compound; symmetry; system; functional; remark; result
HfVI6; C2/m, No. 12; -0.75% equibiaxial strain in (0001); CHGNet 0.3.0+D3(BJ) (machine-learned potential); -; volume 33.6 Å³/atom
Pt2NiAl3; R3m, No. 160; -; mBEEF; doubtful: it includes the strain energy of another functional's geometry; enthalpy of formation -0.79 eV per atom
Ga3AlSb4; P-43m, No. 215; -; GGA-PBEsol; -; volume 28.8 Å³/atom
ScZrSnC; P-6m2, No. 187; -; BEEF-vdW; -; volume 18.3 Å³/atom
Zr2MgIn; Cmmm, No. 65; -; PET-OMAD-S (machine-learned potential); -; incompressibility 84 GPa
AuNO3; R3c, No. 161; in the unit cell of AgNO3; MS0; doubtful: a control may not isolate what it is meant to, or may not be quite as described; calculated direct gap E_g,dir 0.634 eV
Mg8Sr3Er; P-4m2, No. 115; -; HSE; doubtful; density of states within about 0.4 eV of the Fermi energy 0.806 states/eV per atom
La2Co5PtAl4; Cmmm, No. 65; -; PET-OMat-S (machine-learned potential); -; Θ_D (elastic) 379.1 K
TaS2; R-3m, No. 166; -; rVV10; -; lowest optical phonon frequency at Γ (imaginary shown as negative) 204.8 cm⁻¹
Sn3MgO4; Amm2, No. 38; -; r2SCAN+rVV10; -; maximum first-shell bond length around tin 2.211 Å
Ca3S2Te; P-3m1, No. 164; -2.25% equibiaxial strain in (0001), other strain components zero; r2SCAN+D4; -; "energy relative to the unstrained structure 11.26 meV per atom; average in-plane stress (tensile positive) -3.141 GPa"
BaHfN2; I-42d, No. 122; -; GGA-PBEsol; -; "elastic constant C13 75.08 GPa; elastic constant C33 80.25 GPa; elastic constant C44 38.63 GPa; Poisson's ratio (Hill) 0.346; longitudinal wave speed c_L in a polycrystal 4.118 km s⁻¹; shear sound speed (polycrystalline) 1.998 km s⁻¹"